Computed values

Crystal & Symmetry & experiment & Functional & G-modulus [GPa] & Young's modulus E [GPa] \\
\hline
ZnIn5S8 & F-43m & - & GGA-PBEsol & 18 & 49 \\
Rh & Fm$\bar{3}$m & shear modulus 149.19 GPa (298 K, average of experimental values), Young's modulus 370 GPa & r²SCAN & 163 & 411 \\
BiLaSe$_3$ & Cmcm & - & r²SCAN+rVV10 & 27 & 71 \\
Th$_6$N$_5$ & C2/m & - & r²SCAN & 73 & 187 \\
In$_2$RhGd & Cmcm & - & r²SCAN & 31 & 84 \\
Pt5B2 & C2/c & - & GGA-PBEsol & 38 & 108 \\
ordered LaTe$_{0.75}$S$_{0.25}$ & R$\bar{3}$m & - & DFT-LDA & 30 & 79 \\
Sc$_2$MnNiO$_6$ & P2$_1$/c & - & r²SCAN & 95 & 246 \\
NbHf$_4$N$_5$ & I4/m & - & r²SCAN & 159.1 & 403 \\
FeBi$_2$NaO$_6$ & R3 & - & r²SCAN+U & 49 & 127 \\
WTa$_5$ & C2/m & - & r²SCAN & 73 & 198 \\
Na$_2$TeO$_3$ & P2$_1$/c & - & r²SCAN & 26 & 64 \\